Computed values

optB88-vdW//rev-vdW-DF2 run on transfer of one bromine atom from adsorbed MoO2Br to the Mo/N-terminated β-Mo2N(001) surface to leave adsorbed MoO2 (remark: this method puts whole depositions too far uphill) finished: reaction energy (each species adsorbed separately) = -0.55 eV
r2SCAN+rVV10 run on Ru(0001) with 1.0 Cl per nm² on its terrace, etch step *RuO + *Cl → RuOCl(g) (the Ru is an adatom, and takes Cl from the terrace), 1.01 nm² cell (remark: not checked against measurements) finished: reaction energy (to the adsorbed products, before desorption) = 0.01 eV